First-principles data

Formula & Space group & Case & Functional & Result \\
\hline
cubic Ca$_{3}$AlO & Pm-3m & ε = +1% along [110], all other strain components zero & LDA & density of states N(E) averaged over approximately E$_{F}$ ± 0.2 eV 0.737 states/eV per atom; strain-induced change in total energy 0.703 meV per atom; uniaxial stress σ (positive in tension) 1.097 GPa \\
rhombohedral GeIn$_{2}$S$_{2}$Te$_{2}$ & R3m & - & rVV10 & density of states N(E) averaged over approximately E$_{F}$ ± 0.2 eV 0.311 states/eV per atom \\
tetragonal Mg$_{2}$Nb$_{2}$Zr & I4/mmm & in the unit cell of Mg$_{2}$Hf$_{2}$Zr & PBEsol & density of states N(E) averaged over approximately E$_{F}$ ± 0.2 eV 1.452 states/eV per atom \\
trigonal LiTiTe$_{2}$ & P-3m1 & - & r2SCAN+SOC & density of states N(E) averaged over approximately E$_{F}$ ± 0.2 eV 0.482 states/eV per atom; largest local magnetic moment (spin contribution) 0.924 μ_B; maximum absolute m$_{orb}$ over all atomic sites 0.028 μ_B \\